| Crystal | Case | Method | Remark | Result |
|---|---|---|---|---|
| non-crystalline Al<sub>2</sub>HfO<sub>5</sub> | substitutional Nb impurity at the Al site (Nb<sub>Al</sub>), site-averaged | r2SCAN | the same calculation in HSE06 failed its lab check; a learned potential made the glass | (+/2+) level relative to the valence band maximum 2.48 eV; (0/+) level relative to the valence band maximum 3.32 eV; (-/0) level relative to the valence band maximum 3.91 eV |
| amorphous Si52Ba30B18 oxide | - | r²SCAN+rVV10 | a learned potential made the glass | harmonic phonon specific heat at 500 K 0.631 J/(g K); harmonic phonon specific heat at 600 K 0.667 J/(g K) |
| non-crystalline Al<sub>31.6</sub>B<sub>8.4</sub>O<sub>60</sub> | - | r²SCAN+rVV10 | a learned potential made the glass; this method failed its lab check; its conductivities tend to be low | thermal conductivity at 600 K from Allen-Feldman theory 1.63 W/(m·K) |
| non-crystalline Si–B–O–N (26.4 at.% Si, 14.9 at.% B, 25.8 at.% O and 32.9 at.% N) | - | r²SCAN with HSE06's shift | a learned potential made the glass | calculated optical band gap (Tauc) 4.959 eV; refractive index at 633 nm 1.716 |
| non-crystalline In<sub>36.2</sub>Si<sub>3.1</sub>O<sub>60.6</sub> | - | r²SCAN+rVV10 | a learned potential made the glass; this method failed its lab check; its conductivities tend to be low | diffuson thermal conductivity (Allen-Feldman) at 300 K 0.735 W/(m·K); thermal diffusivity at 300 K 0.302 mm²/s |
| non-crystalline Zn<sub>16.1</sub>Ga<sub>9.7</sub>Si<sub>8.5</sub>Sn<sub>6</sub>O<sub>59.7</sub> | - | r²SCAN+rVV10 | a learned potential made the glass; this method failed its lab check; its conductivities tend to be low | diffuson thermal conductivity (Allen-Feldman) at 300 K 0.699 W/(m·K); thermal diffusivity at 300 K 0.291 mm²/s |
| amorphous Ge31Sb11S58 | - | r²SCAN+rVV10 | a learned potential made the glass; this method failed its lab check; its conductivities tend to be low | diffuson thermal conductivity (Allen-Feldman) at 300 K 0.212 W/(m·K); thermal diffusivity at 300 K 0.147 mm²/s |
| a-CoFeHf (atomic ratio Co:Fe:Hf = 74:15:11) | - | r2SCAN | a learned potential made the glass | density 9.78 g/cm^3 |